DFT results

## Si3Ge2Sn (No. 44)
r²SCAN results
unit cell dimension a: 4.013 angstrom
lattice parameter b: 4.031 angstrom
c-axis length: 17.15 angstrom
density: 4.168 g cm⁻³
⟨d_NN⟩: 2.435 angstrom
minimum distance from Sn to its nearest neighbors: 2.554 angstrom

## Ga3AlAs4 (No. 6), [001]–[100] shear strain: +1.5%
LDA results
directionally averaged hole effective mass (harmonic mean): 0.133 m_0
E(ε) − E(0): 0.551 meV/atom
shearing stress (τ): 0.526 GPa

## HfWTi2O8 (Pmmm), +1.6% biaxial strain in the (001) plane
GGA-PBEsol results
longest W bond length in the first coordination shell: 2.004 angstrom
ε_⊥ (normal to the (001) plane): -0.741 %

## Ni2Cu3Al3 (No. 187)
GGA-PBEsol results
density of states N(E) averaged over approximately E_F ± 0.2 eV: 0.491 states/eV per atom